[LC-ωPBE-D3(BJ)/SMD//B3LYP-D4] aqueous-phase attack of the OH⁻ ion that cleaves the Si–N bond of Si(OH)3-NHSiH3 (a cluster representing silicon nitride), 1 M etchant, 3 more waters treated explicitly, associative channel (remark: this method missed its lab check): complexation free energy at 25 °C (reactant complex minus separated reactants) = -6.1 kJ mol⁻¹, Gibbs energy of activation Δ‡G for TS1 measured from the isolated reactants (formation of the Si-O bond, 25 °C) = 43.1 kJ mol⁻¹, Gibbs energy change from the separated reactants to the first intermediate (adduct) at 25 °C = 17.1 kJ mol⁻¹, TS2 free energy referenced to the free reactants (H-transfer step, T = 25 °C) = 49.3 kJ mol⁻¹, ΔG(IM2) relative to isolated reactants (adduct, T = 25 °C) = 36.0 kJ mol⁻¹, free energy of the third transition state (Si-N bond breaking) with respect to the isolated reactants at 25 °C = 40.3 kJ mol⁻¹